Task: estimate the r²SCAN+D3(BJ) result for AlScGe2O7 in C2.
Answer: hole effective mass mh* harmonically averaged over directions 3.432 mₑ

Task: estimate the r2SCAN result for 2H-YCuO2 (at 2.5 GPa).
Answer: lowest optical phonon frequency at Γ (imaginary shown as negative) 32.63 cm⁻¹, κl,avg (300 K) 18.26 W/mK, 300 K lattice thermal conductivity (LTC) transverse to the c axis 17.34 W/mK, lattice thermal conductivity in the c direction at 300 K 20.10 W/mK and isotropic average of the lattice thermal conductivity tensor at 300 K in the absence of isotopic disorder 18.51 W/mK

Task: estimate the r2SCAN result for Ra4As3PH4 in R3m.
Answer: mean atomic volume 28.4 Å³ per atom

Q: What does PBEsol give for Cs2AuI in Cmcm?
A: The lowest optical phonon frequency at Γ (imaginary shown as negative) is 13.11 cm⁻¹.